PBEsol predicts that TlCoCl₃ (P6₃/mmc) (spins 90° spiral) has a largest on-site spin moment of 2.346 μ_B and an energy relative to the state initialized with parallel spins of 46.82 meV per Co atom.
HSE06+D3(BJ) gives C₁₀H₈Cl₂CuI₂N₂ (P1̄) (+1.5% uniaxial strain along [100]) a largest on-site spin moment of 0.670 μ_B.
mBJ predicts that H₄MnO₂Cl₂ (C2/m) (+3% uniaxial strain along [001], other dimensions held) (remark: not the ground state) has a largest on-site spin moment of 4.542 μ_B.
r²SCAN gives Cu4As6N12O (I-43m) (at 12 GPa) a largest on-site spin moment of 0.558 μ_B.
rSCAN predicts that MgAg₂Mn₂O₆ (R3̄) has a largest on-site spin moment of 2.881 μ_B.
HSE06 predicts that MnZn₂WO₆ (P1) (spins up-up-down) has a largest on-site spin moment of 4.508 μ_B and an E − E(FM start) of -7.381 meV per Mn atom.
HSE06 gives Sr₃RuFe₂Se₉ (P3̄m1) (remark: doubtful) a largest on-site spin moment of 3.447 μ_B.
B1WC predicts that Cs₂MnF₆ (P3̄m1) (-1% biaxial strain in the (0001) plane) has a largest on-site spin moment of 2.812 μ_B.
HSE06 predicts that TlMnF₆ (R3̄) has a largest on-site spin moment of 3.142 μ_B.
HSE06 gives SrV₂MoO₈ (C2/m) (-2.25% biaxial strain in the (010) plane, other dimensions held) a largest on-site spin moment of 1.499 μ_B.
rev-vdW-DF2 gives MnS6F2 (C2/m) (spins ferromagnetic) a largest on-site spin moment of 4.459 μ_B.
PBEsol gives CdLa₂MnO₆ (R3) (R3 order with 43% unlike pairs) a largest on-site spin moment of 2.524 μ_B and a ΔE relative to the R3̄ configuration of 72.92 meV per atom.